DFT results

According to SevenNet-l3i5 (machine-learned potential), LaRu2FeO6 (R3) (+2.4% biaxial strain in the (0001) plane) has a V/N of 12 Å³ per atom.